h-boron nitride (space group P63/mmc), Br_{N} defect
functional: DD-RSH-CAM
distance between Br and its nearest neighbor B in the -3 charge state: 2.12 angstrom
Br displacement from the ideal lattice site, charge state -3: 2.82 angstrom